DFT results

RPBE predicts that Ti at the Σ5 (310)[001] symmetric tilt grain boundary in bcc W (1.26 solute atoms per nm²) (remark: the same calculation in r2SCAN missed its lab check; the solute's site lies off the boundary plane) has a solute segregation energy from its most stable site in bulk W to the most favourable segregation site (negative for exothermic segregation) of 0.13 eV.